{"compound": "V2ZrC", "space_group": "Cmcm, No. 63", "method": "PET-OMat-S (machine-learned potential)", "VRH shear modulus G [GPa]": 107.4, "Hill Young's modulus EH [GPa]": 271.5, "Poisson's ratio νH in the Hill approximation": 0.264, "longitudinal sound speed in the polycrystalline material [km/s]": 7.134, "S-wave velocity of the polycrystalline material [km/s]": 4.040, "Debye temperature derived from elastic moduli [K]": 569.7}
{"compound": "Zn2MgSrGe2", "space_group": "P-3m1, No. 164", "system": "-2.4% equibiaxial strain in (0001), other strain components zero", "method": "HSE06", "computed band gap [eV]": 0.00}